| compound | space group | theory | E_form [eV/atom] |
|---|---|---|---|
| LiLa2O2(AsO4) | C2 | r²SCAN | -2.81 |
| Co20Ga3B6 | Fm-3m | r²SCAN | -0.12 |
| monoclinic InGaO3 | C2/m | r²SCAN | -1.96 |
| Mo3N2 | P6_3/mmc | r²SCAN | -0.34 |